free-standing HfO2 slab (parent phase: monoclinic P21/c, orientation: (001), cation layers: 6), 2×1 cell, bare, doped with 1 N for O and 1 F for O per 53 Å² cell, dopants in the outermost cation layer by PBEsol on r2SCAN+rVV10 geometries (remark: not checked against measurements) → N solution energy with HF and NH3 as sources and H2O as sink 0.926 eV per N, change in vacuum-level discontinuity on dopant incorporation (surface near the dopants minus remote surface) -0.48 eV